{"formula": "non-crystalline InGaZnO₄", "case": "O atom (neighbours Ga at 1.83 Å (which has 4 O), Ga at 1.89 Å (4 O), In at 2.16 Å (6 O)), defect-free, quenched sample 5, 1 eV broadening, energy scale calibrated to ZnO's measured peak", "xc": "r2SCAN with half a core hole", "remark": "such values missed their lab check; a learned potential made the glass", "onset of the O K-edge absorption (where the cross-section reaches 0.25 Mb) [eV]": 532.31, "centroid of the O K-edge absorption (over 528 to 548 eV) [eV]": 538.90, "peak energy of the O K-edge absorption (1st of 4 peaks) [eV]": 533.7, "peak energy of the O K-edge absorption (2nd of 4 peaks) [eV]": 535.8, "peak energy of the O K-edge absorption (3rd of 4 peaks) [eV]": 538.5, "peak energy of the O K-edge absorption (4th of 4 peaks) [eV]": 545.9}